DFT results

Calculations on CoRh4 (R-3m) with r2SCAN yield a net spin moment of 0.5 Bohr magnetons per atom.
With r2SCAN, we obtain for Ag6KSe4 (I4/mmm) a net spin moment of 0.0 Bohr magnetons per atom.
With r2SCAN, we obtain for W2Y2O9 (P21/c) a net spin moment of 0.0 Bohr magnetons per atom.
Calculations on Al2SeS2 (I41md) with r2SCAN yield a net spin moment of 0.0 Bohr magnetons per atom.
Calculations on Zn2Ti3N (P4132) with r2SCAN yield a net spin moment of 0.4 Bohr magnetons per atom.
Calculations on potassium disulfide (P-62m) with r2SCAN+rVV10 yield a net spin moment of 0.0 Bohr magnetons per atom.
Calculations on Mn6Co5Ga (P3m1) with r2SCAN yield a net spin moment of 1.6 Bohr magnetons per atom.
Calculations on IrCrO4 (Cmmm) with r2SCAN+U (remark: the magnetic order is undecided) yield a net spin moment of 0.3 Bohr magnetons per atom.
Calculations on Pt7Ni2 (P-31m) with r2SCAN yield a net spin moment of 0.0 Bohr magnetons per atom.
With r2SCAN, we obtain for Li5As4 (C2/m) a net spin moment of 0.0 Bohr magnetons per atom.
Calculations on ZrBaTe3 (Pnma) with r2SCAN+rVV10 yield a net spin moment of 0.0 Bohr magnetons per atom.
With r2SCAN, we obtain for HgSrAs2O7 (P-1) a net spin moment of 0.0 Bohr magnetons per atom.
With r2SCAN, we obtain for Pt3Lu5 (P63/mcm) a net spin moment of 0.0 Bohr magnetons per atom.
Calculations on C5H3O5N3 (Pna21) with r2SCAN+rVV10 yield a net spin moment of 0.0 Bohr magnetons per atom.
Calculations on CrBi15Y16O48 (P1) with r2SCAN (remark: the magnetic order is undecided) yield a net spin moment of 0.0 Bohr magnetons per atom.
With r2SCAN, we obtain for cobalt gallate (P4122) a net spin moment of 0.2 Bohr magnetons per atom.
With r2SCAN, we obtain for ω-tungsten diboride a net spin moment of 0.0 Bohr magnetons per atom.
With r2SCAN+rVV10, we obtain for Ta2HfC (Cmmm) a net spin moment of 0.0 Bohr magnetons per atom.
Calculations on AgS2O6F2 (P21/c) with r2SCAN+rVV10 (remark: the magnetic order is undecided) yield a net spin moment of 0.1 Bohr magnetons per atom.
Calculations on AgZr2 (I4/mmm) with r2SCAN+rVV10 yield a net spin moment of 0.0 Bohr magnetons per atom.
With r2SCAN+rVV10, we obtain for InKO2 (R-3m) a net spin moment of 0.0 Bohr magnetons per atom.
With r2SCAN, we obtain for Rh2Sc3Y2 (C2/m) (remark: the magnetic order is undecided) a net spin moment of 0.1 Bohr magnetons per atom.
With HSE06, we obtain for YAgO2 (P63/mmc) a net spin moment of 0.0 Bohr magnetons per atom.
Calculations on HgCdTeS (I212121) with r2SCAN+rVV10 yield a net spin moment of 0.0 Bohr magnetons per atom.
Calculations on CuBi5S8 (C2) with r2SCAN yield a net spin moment of 0.0 Bohr magnetons per atom.
With HSE06+D3, we obtain for silicon tetrafluoride (I-43m) a net spin moment of 0.0 Bohr magnetons per atom.
With r2SCAN+U, we obtain for VIrO5 (C2/c) a net spin moment of 0.0 Bohr magnetons per atom.
With r2SCAN+rVV10, we obtain for shandite Tl2Rh3S2 a net spin moment of 0.0 Bohr magnetons per atom.
With B3LYP, we obtain for TlY4In3As8O32 (I-42m) a net spin moment of 0.0 Bohr magnetons per atom.
With r2SCAN, we obtain for CaCu5-type LaCu5 (P6/mmm) a net spin moment of 0.0 Bohr magnetons per atom.
Calculations on N8O16PdAs7F48 (P-1) with r2SCAN+rVV10 (remark: the magnetic order is undecided) yield a net spin moment of 0.0 Bohr magnetons per atom.
With r2SCAN+rVV10, we obtain for Sb2S (P-3m1) a net spin moment of 0.0 Bohr magnetons per atom.